Computed values

With AM05, we obtain for BaAs2 (P21/m, #11) a density of electronic states g(E) within roughly 0.2 eV on either side of the Fermi level of 0.174 states/eV per atom.